First-principles data

We ran DFT-r2SCAN on InAs (indium arsenide) (space group #216) (under a constant hydrostatic pressure of 8 GPa, in shear on (111) along [11-2], other stresses relaxed, stress and strain counted from the hydrostatic state) and found that its length of the most stretched In–As bond at 0% shear strain is 2.552 Å, its length of the most stretched In–As bond at 1.4% shear strain is 2.553 Å, its length of the most stretched In–As bond at 3.5% shear strain is 2.554 Å, its length of the most stretched In–As bond at 7% shear strain is 2.557 Å, its length of the most stretched In–As bond at 10.5% shear strain is 2.560 Å and its length of the most stretched In–As bond at 14% shear strain is 2.564 Å.